DFT results

When a Fe-for-Si substitution in β-silicon nitride (isotropic average, defect density 1e20 cm-3, -1 charge state, 5 unpaired spins, electron-phonon scattering not included) is calculated with HSE06 (partly with r²SCAN force constants) + T-matrix and Boltzmann transport (remark: the same calculation in r2SCAN missed its lab check on dopants that give free carriers; the defect's scattering is probably a little low; leaves out scattering by the defect's spin or reorientation; this method makes the pure crystal's conductivity far too high), the 300 K thermal resistivity rise due to defects is 5.7 m K/kW.